First-principles data

Q: What does HSE06 ΔSCF on r²SCAN geometries give for a Ga atom (neighbours O at 1.79, 1.89 and 1.96 Å; H at 1.61 Å; nearest metal Zn at 2.68 Å; 1.61 Å from the defect) at interstitial H (charge -1; as H on metal; nearest metals Ga at 1.6 Å, Zn at 1.7 Å, In at 2.9 Å, Zn at 3.0 Å and Zn at 3.5 Å) in amorphous InGaZnO4 (remark: not checked against measurements; a learned potential made the glass; usually not the lowest form at this charge; includes a lasting rearrangement of the glass; without the cell's charged background, about 0.2 eV higher per unit of positive charge)?
A: The Ga 2p core-level binding energy shift relative to the Ga average in the defect-free film is 0.50 eV.

Task: estimate the HSE06 ΔSCF on r²SCAN geometries result for the germanium–vacancy complex (Ge_Ga–V_O) in beta-Ga2O3 [C2/m, #12] (charge +1, on the O site with 3 Ga at 1.84 to 1.94 Å and the Ga site with 4 O at 1.84 to 1.87 Å, atom: Ga with 3 O at 1.84 to 1.87 Å and 1 Ge at 2.58 Å, 1.7 Å from the defect) (remark: such values missed their lab check, which had only other elements).
Answer: Ga 2p BE shift referenced to the same crystallographic site in the pristine host 0.42 eV and Ga 2p core-level binding energy shift relative to the average over Ga sites in the perfect crystal 0.47 eV